{"formula": "α-cristobalite SiO2(101) slab terminated by 2.4 Me3SiO and 2.4 OH groups per nm² of surface", "case": "C atom (in a molecule with no bond to the surface; bonded to 3 C) of intact adsorbed benzaldehyde, coverage 0.61 × 10¹⁴ cm⁻²", "xc": "PBEsol ΔSCF on r²SCAN+rVV10 geometries", "remark": "not checked against measurements; one of several forms of this termination; at best metastable, as a reacted form is lower", "core-level C 1s binding-energy shift (relative to C bonded to 3 C in gaseous benzaldehyde) [eV]": -0.60}
{"formula": "hydroxylated monoclinic HfO2 (-111) facet with 2.3 terminal OH and 2.3 μ-OH groups per nm²", "case": "C atom (bonded to O and Cr, and to O of the surface) of intact adsorbed Cr(CO)6, coverage 0.76 × 10¹⁴ cm⁻²", "xc": "PBEsol ΔSCF on r²SCAN+rVV10 geometries", "remark": "not checked against measurements; a bond of the surface opens; less sure, as electrons probably drifted into a level that the hole pulls down", "C 1s BE shift (ref. C bound to O and Cr in Cr(CO)6 gas) [eV]": -1.19}